Calculated properties

VCo₃Se₄ (P-43m)
functional: PBEsol
incompressibility: 61 GPa

CdHg4STe4 (Imm2)
functional: PBEsol
incompressibility: 44 GPa

La2YLuO6 (R3)
functional: MACE-MPA-0 (machine-learned potential)
incompressibility: 119 GPa

Mg₂ZnS₂Se (Cmc2₁)
functional: PBEsol
incompressibility: 60 GPa

CdGePAs (I2₁2₁2₁)
functional: r2SCAN
incompressibility: 68 GPa

Au₂ZnGa₂ (P-3m1)
functional: PET-OMat-S (machine-learned potential)
incompressibility: 76 GPa

Ni3Ge2 (Pmma)
functional: MACE-MPA-0 (machine-learned potential)
incompressibility: 149 GPa

Mn₂Ag₂AsS₆ (C2/m)
functional: PET-OMat-S (machine-learned potential)
remark: not the ground state
incompressibility: 39 GPa

AuPO₄ (C2/c)
functional: PBEsol
incompressibility: 30 GPa

CoPdPt₂Cu₁₀ (Pm)
functional: EAM (force field)
incompressibility: 135 GPa

Ca₂Au₃InGa₄ (P-4m2)
functional: PET-OMat-S (machine-learned potential)
incompressibility: 64 GPa

Ta₂VO₆ (Cm)
functional: MACE-MPA-0 (machine-learned potential)
incompressibility: 174 GPa